Computed values

- PdNiTe2Se2 in P2, 2 + 2 superlattice: r²SCAN (remark: doubtful: it includes the strain energy of another functional's geometry) formation energy -0.28 eV per atom
- CoPtNi in P3m1: GGA-PBEsol formation energy 0.01 eV per atom
- CrFe in Pm-3m, 1 + 1 superlattice: SevenNet-0 (machine-learned potential) formation energy 0.01 eV per atom
- Ag3Au3InSn in P-6m2, 1 + 1 superlattice: r²SCAN formation energy -0.06 eV per atom